* MgAl$_4$As$_4$Te (space group Pca2$_1$), As-site Si (SiAs): r2SCAN+rVV10, against HSE06's band edges Si's acceptor level above the valence-band top 0.50 eV, defect's deepest level, from the nearer band edge 0.50 eV